Simulation summary

Calculations on the (11-20) surface of CsLiTeCl6 (space group P312) (9.9 Å film) with LDA yield an electron affinity of 5.22 eV.
With vdW-DF2, we obtain for neutral antisite P on the S sublattice (PS) in a sheet of CdAg2P2S6 (33-atom supercell) (remark: doubtful) an electron affinity of 5.76 eV.
With PBEsol, we obtain for a (11-20)-oriented AlIn3N3P surface (space group P3m1) (7.1 Å thick film) an electron affinity of 4.49 eV.
With HSE06, we obtain for the (101) surface of Ra2TeH2 (space group I4/mmm) (8.5 Å film) an electron affinity of 0.73 eV.
With r2SCAN, we obtain for a (100)-oriented SnAg2BeTe4 surface (space group I-42m) (9.1 Å thick film) an electron affinity of 4.42 eV.
With EV93, we obtain for a film, in (100) orientation, of CdBa2B2O6 (about 8 Å thick, with lead in place of the outermost barium) an electron affinity of 2.31 eV.
Calculations on a (11-20)-oriented ZnNiLa2O6 surface (space group R-3) (11.0 Å thick film) with PBEsol yield an electron affinity of 5.58 eV.
Calculations on the (010) surface of SrBiO2Cl (space group P21/m) (8.4 Å film) with LDA yield an electron affinity of 2.62 eV.
With LDA, we obtain for a (100)-oriented InNa4Br5 surface (space group I4/m) (9.6 Å thick film) an electron affinity of 2.42 eV.
Calculations on a (100)-oriented Fr5Br4I surface (space group Immm) (10.5 Å thick film) with r2SCAN yield an electron affinity of 1.42 eV.
Calculations on a (11-20)-oriented AlGaP2 surface (space group R-3m) (3.8 Å thick film) with PBEsol (remark: doubtful: this method may have relaxed the cell to another structure than the given one) yield an electron affinity of 4.78 eV.
With HSE06, we obtain for a (11-20)-oriented HgCaBr2 surface (space group R-3m) (4.1 Å thick film) an electron affinity of 2.22 eV.